Calculated properties

Compound; Space group; Case; Functional; Remark; Result
carbon; Fd-3m; substitutional Ca dopant, [defect] = 1×10²⁰ cm⁻³, q = -2, ignoring scattering from mobile carriers; PBEsol (partly with r²SCAN force constants) + T-matrix and Boltzmann transport; "the same calculation in r2SCAN missed its lab check on dopants that give free carriers; from a small supercell, whose images affect the defect strongly"; "average phonon-defect scattering rate at 4 THz due to the mass difference only 0.29 ns⁻¹; average phonon-defect scattering rate at 6 THz due to the mass difference only 1.9 ns⁻¹; average phonon-defect scattering rate at 8 THz due to the mass difference only 9.0 ns⁻¹; average phonon-defect scattering rate at 12 THz due to the mass difference only 170 ns⁻¹; average phonon-defect scattering rate at 16 THz due to the mass difference only 110 ns⁻¹; average phonon-defect scattering rate at 24 THz due to the mass difference only 71 ns⁻¹"
a 5-atom Mn cluster on monolayer h-BN; -; lowest form found, unreacted with the surface; rev-vdW-DF2; "the same calculation in r2SCAN+rVV10 missed its lab check; a cluster changed between flat and heaped in this method; the flat form may be barely stable, or a saddle; its magnetic state differs between methods"; "binding energy per atom relative to isolated adatoms (positive = bound) 1.33 eV; E_(N−1) + E_1 − E_N (adsorbed clusters and isolated adatom) 2.85 eV; E_bind per atom, free-atom reference (positive = stable) 1.49 eV; energy required to break up into separate 3- and 2-atom clusters on the surface 3.87 eV"
Cl-decorated O vacancy near the interface of amorphous HfO2 on amorphous In3GaZn2O8; -; 0.5 angstroms inside the In3GaZn2O8 (amorphous) from interface 1; HSE06 hybrid DFT; "one site in one model; a lower structure may be missing; not checked against measurements"; "passivation reaction energy referenced to Cl2 molecules, with the Fermi level at mid-gap of amorphous In3GaZn2O8 (negative = exothermic) -1.14 eV; passivation energy relative to HCl less 1/2 H2, E_F at midgap of amorphous In3GaZn2O8 (negative if exothermic) -0.16 eV"
gas-phase dissociative ionization e⁻ + Rh(NMe2)3 → Rh(NMe2)2 + NMe2⁺ + 2 e⁻; -; -; ωB97M-V//ωB97X-D3(BJ); "not checked against measurements; a ground state's spin is unsure; the ion is taken intact, though it has a lower isomer"; E_th (thermochemical, 0 K) 11.09 eV
elemental silicon; -; C interstitial, charge +1, spin 1/2, about C2v symmetry, nucleus: Si with 1 C at 1.77 Å and 2 Si at 2.29 Å, 1.77 Å from the atom with the most spin; DD-PBE0 on HSE06 geometries; the isotropic part lacks core polarization; "isotropic ²⁹Si hyperfine parameter A_iso 28.1 MHz; anisotropic ²⁹Si hyperfine constant b (A∥ = a + 2b) 0.09 MHz"
W (110), bare; -; "reaction [C4H12NSi]* + Ta(NMe2)5 → NMe2* + [C4H12NSi]Ta(NMe2)4* (Ta(NMe2)5 = pentakis(dimethylamido)tantalum) at a full inhibitor layer of bis(dimethylamino)dimethylsilane (bound by SiMe2(NMe2)2 → SiC4H12N* + C2H6N*; 1.3 per nm²), supercell area 1.48 nm², p_gas = 10 Pa"; transition-state theory on optB88-vdW//r²SCAN+rVV10; "not checked against measurements; from a constrained structure, not a true saddle; the final products' energy is unknown; with estimated vibrations"; "lg(r_net / s⁻¹) per site, competing pathways excluded, T = 150 °C -49.2; lg(r_net / s⁻¹) per site, competing pathways excluded, T = 250 °C -41.0; lg(r_net / s⁻¹) per site, competing pathways excluded, T = 350 °C -35.4"
amorphous Si3N4 with 4.3 NH2 and 4.3 NH per nm²; -; "MoO2Cl2 adsorbed on a full inhibitor layer of butyltrihydroxysilane (bound by Si(nBu)(OH)3 + NH2* → SiC4H11O3* + NH3; 3.4 per nm²), less one molecule per cell,, 1.16 nm² cell"; transition-state theory on rev-vdW-DF2//r²SCAN+rVV10; "not checked against measurements; one patch of a glass that a learned potential made; the reference layer relaxed to a lower form; the slab has a lower form; with estimated vibrations"; "Arrhenius parameter E_a of molecular desorption at 400 °C 1.05 eV; base-10 logarithm of the rate constant for desorption of the intact molecule in s⁻¹ at 250 °C 8.0; base-10 logarithm of the rate constant for desorption of the intact molecule in s⁻¹ at 400 °C 10.3; base-10 logarithm of the rate constant for desorption of the intact molecule in s⁻¹ at 550 °C 11.7"
Pt(MeCp)Me3 adsorbed on bare NiSi(010), in the setting Pnma, whose b is the shortest axis; -; coverage 0.89 per nm², reacted: split into PtC8H13 (on Si) and CH3 (on Si), 1 Pt-C bond opened; vdW-DF2; "not checked against measurements; the thin slab distorts; the surface is metastable, as it has a lower form; other products may be lower"; reactive adsorption energy from the gas (negative if exothermic) -1.97 eV